Computed values

Sr₂NbSbO₇ (space group Cm) / DFT (PBEsol) (remark: doubtful: the cell and its end members may not have kept one structure) / E_mix (ref. Sr₂Nb₂O₇ and Sr₂Sb₂O₇, both Cmc21) -13.14 meV atom⁻¹